First-principles data

We ran rev-vdW-DF2 on Si/RuO2(110) (single adatom, bare surface) and found that its distance to the nearest O atom (at the easiest hop's saddle) is 1.63 Å, its height above the clean surface's outermost atom (at the easiest hop's saddle) is 0.68 Å, its Bader charge (at the easiest hop's saddle) is 1.42 e and its magnitude of its Hirshfeld spin moment (at the easiest hop's saddle) is 0.00 μB.
When a single Na adatom on bare α-quartz SiO2(0001), closed by siloxane bridges is calculated with r2SCAN+rVV10, the distance to the nearest O atom (at the easiest hop's saddle) is 3.71 Å, the height above the clean surface's outermost atom (at the easiest hop's saddle) is 3.37 Å, the Bader charge (at the easiest hop's saddle) is 0.10 e and the magnitude of its Hirshfeld spin moment (at the easiest hop's saddle) is 0.85 μB.